c-ZrO2 / LDA / hole effective mass (harmonic mean over directions) 0.701 m_0
ordered In0.75Ga0.25Te0.875S0.125 (#38), uniaxially strained by +2% along [100], zero transverse strain / PET-OMat-S (machine-learned potential) / strain energy 2.018 meV atom⁻¹ / stress along the uniaxial loading direction (positive for tension) 1.004 GPa
NbZrO4 (#12) / GGA-PBEsol / lowest optical-branch frequency at the BZ center (negative for an imaginary mode) 87.29 cm⁻¹
Li2MgSb (P63/mmc) / PW91 / E_form -0.35 eV per atom
ordered Al0.25Ga0.75N (#6) / GGA-PBE / calculated Eg 2.22 eV [observed: Al0.25Ga0.75N (alloy): optical gap = 4.2 eV (film, nanostructure, 10 K, approximate absorption edge, waveguide layer in GaN quantum dot heterostructure, photoluminescence excitation)]
Ge3Br2I4 (P-3m1) / rSCAN / conduction-band effective mass 0.50 m_0
ordered LuTa0.5Nb0.5O4 (#3) / MACE-MPA-0 (machine-learned potential) / E_form -3.38 eV per atom
Ni3ZnO4 (#166) / vdW-DF / maximum local spin moment 1.334 μB